With DFT (LDA), we obtain for N on the C site (N_C) in CrTiC2 in P63/mmc (1 of 16 replaced) (remark: doubtful: it includes the strain energy of another functional's geometry) a substitution energy of -1.90 eV.
Calculations on Rh on the Co site (Rh_Co) in CoIr2Mo in Cmcm (1 of 8 replaced) with DFT (LDA) (remark: doubtful: it includes the strain energy of another functional's geometry) yield a substitution energy of -0.08 eV.
Calculations on Zr on the Nb site (Zr_Nb) in Nb4O5 in P42/nmc (1 of 16 replaced) with DFT-PBEsol yield a substitution energy of -1.15 eV.
With DFT (r2SCAN), we obtain for Pd on the Pt site (Pd_Pt) (site 3 of 3) in Pt5Rh in P4/mmm (1 of 45 replaced) a substitution energy of 0.05 eV.
Calculations on Y substituting for In in In2Si2O7 in C2/m (1 in 8) with hybrid DFT (HSE06) yield a substitution energy of -5.62 eV.
With hybrid DFT (HSE06), we obtain for Ta substituting for Ti in Ti2Ru in I4/mmm (1 in 18) a substitution energy of -0.05 eV.
With DFT (r2SCAN), we obtain for Ni on the Cu site (Ni_Cu) in GaCuHf4C2 in P-6m2 (1 of 4 replaced) a substitution energy of -0.40 eV.
With DFT (r2SCAN), we obtain for N on the C site (N_C) (next to 6 Ti) in TaTi3C2As2 in P3m1 (1 of 8 replaced) a substitution energy of -1.78 eV.
With DFT (r2SCAN), we obtain for P on the Si site (P_Si) (site 2 of 3) in Ge13Si3 in Cm (1 of 12 replaced) (remark: doubtful) a substitution energy of 0.59 eV.
Calculations on Pd on the Ir site (Pd_Ir) (site 1 of 2) in Al16Ir7Ti6 in Fm-3m (1 of 7 replaced) with mBEEF (remark: doubtful: it includes the strain energy of another functional's geometry) yield a substitution energy of 0.04 eV.
With DFT (r2SCAN), we obtain for B on the Pt site (B_Pt) (site 1 of 3) in PtS in P42/m (1 of 16 replaced) a substitution energy of 3.02 eV.
With OFR2, we obtain for W on the Sc site (W_Sc) in Sn2Al3RuSc3 in P-62m (1 of 9 replaced) (remark: doubtful: it includes the strain energy of another functional's geometry) a substitution energy of 3.35 eV.
Calculations on C on the N site (C_N) (site 3 of 3) in Al2Sc3N5 in R-3m (1 of 20 replaced) with DFT (r2SCAN) yield a substitution energy of 4.31 eV.
Calculations on Bi substituting for Se in CdHg3Se4 in I-42m (1 in 16) with DFT-PBEsol (remark: doubtful: it includes the strain energy of another functional's geometry) yield a substitution energy of 1.59 eV.
Calculations on Au substituting for Cu in SrCu2O3 in Cmmm (1 in 12) with hybrid DFT (HSE06) yield a substitution energy of 1.43 eV.
Calculations on C on the B site (C_B) in CoLaBN in P4/nmm (1 of 8 replaced) with vdW-DF-C09 (remark: doubtful: it includes the strain energy of another functional's geometry) yield a substitution energy of 0.97 eV.
Calculations on Sn on the Al site (Sn_Al) in Al2GaInN4 in I-42m (1 of 8 replaced) with DFT (r2SCAN) yield a substitution energy of 4.77 eV.
Calculations on Fe on the Pd site (Fe_Pd) in CuPd3SrB in P6/mmm (1 of 18 replaced) with SevenNet-0 (machine-learned potential) yield a substitution energy of 1.24 eV.
With DFT-PBEsol, we obtain for Cu on the Zn site (Cu_Zn) in ZnCoSr3O6 in R-3c (1 of 4 replaced) a substitution energy of 1.70 eV.
Calculations on Zr on the La site (Zr_La) in CuLaO3 in Ama2 (1 of 8 replaced) with hybrid DFT (HSE06) yield a substitution energy of -0.53 eV.
Calculations on In substituting for Si in Hf2ZrSiC4 in P3m1 (1 in 4) with optB86b-vdW (remark: doubtful: it includes the strain energy of another functional's geometry) yield a substitution energy of 1.57 eV.
Calculations on Mn on the Ti site (Mn_Ti) in Mo3Ti2Si3 in C2/c (1 of 8 replaced) with PET-OMat-S (machine-learned potential) yield a substitution energy of 1.01 eV.
With r²SCAN+D3(BJ), we obtain for Br on the F site (Br_F) in ZnCaRb2F6 in Fm-3m (1 of 24 replaced) (remark: doubtful: it includes the strain energy of another functional's geometry) a substitution energy of 3.59 eV.
With DFT (r2SCAN), we obtain for Cu on the Ge site (Cu_Ge) in Ga3CoSc3Ge2 in P31m (1 of 6 replaced) a substitution energy of 0.51 eV.
With vdW-DF-cx, we obtain for N on the O site (N_O) (site 3 of 3) in Ir3Sr2O8 in C2/m (1 of 16 replaced) (remark: doubtful: it includes the strain energy of another functional's geometry) a substitution energy of 2.36 eV.
Calculations on Bi substituting for Ni in δ-Al3Ni2 in P-3m1 (1 in 12) with AM05 (remark: doubtful: it includes the strain energy of another functional's geometry) yield a substitution energy of 4.27 eV.
With DFT-PBEsol, we obtain for Ag on the Au site (Ag_Au) in Ga2Au2Ba in I4/mmm (1 of 10 replaced) a substitution energy of 0.78 eV.
With hybrid DFT (HSE06), we obtain for Nb on the In site (Nb_In) in In2CdO4 in I41/amd (1 of 8 replaced) (remark: doubtful: it includes the strain energy of another functional's geometry) a substitution energy of -1.47 eV.
Calculations on Zn on the Al site (Zn_Al) (12-fold site) in G-phase Al16Ni7Ti6 (1 of 16 replaced) with hybrid DFT (HSE06) yield a substitution energy of 0.65 eV.
Calculations on Pd on the Ni site (Pd_Ni) (site 1 of 3) in Ni3PtFe4 in P4/mmm (1 of 12 replaced) with DFT (r2SCAN) yield a substitution energy of 0.10 eV.
With DFT-PBEsol, we obtain for Hg substituting for Ag in KAgF6 in R-3m (1 in 4) (remark: doubtful: two programs disagree under PBEsol) a substitution energy of 0.58 eV.
With hybrid DFT (HSE06), we obtain for Cr on the Au site (Cr_Au) in Au2Nb3 in I4/mmm (1 of 10 replaced) a substitution energy of 0.91 eV.